MnFe₅Al₆ (#12), j: 1.1, double counting: fixed, bands: r2scan, kelvin: 600 | r2SCAN+DMFT at 600 K with J = 1.1 eV and a fixed double counting | resistivity change with the assumed scattering rate scaled by 0.1: 43 % | paramagnetic PF (DMFT, 600 K): 0.5 μW/(cm K²) | electronic thermal conductivity κ_e in the paramagnetic state at 600 K from DMFT: 17.3 W m⁻¹ K⁻¹
Zr₄AlC₃ (#194) | r2SCAN meta-GGA | average volume per atom: 15.3 Å3/atom
Sm2Zr2O7 (Fd-3m) | r2SCANh | electronic contribution to the dielectric constant: 4.21 | lowest zone-centre optical mode frequency: 44 cm^-1 | highest zone-centre phonon wavenumber with the longitudinal-optical (LO) correction: 774 cm^-1
Bi2Te3-type In₂Te₃ | optB86b-vdW | net spin moment: 0.00 μ_B/atom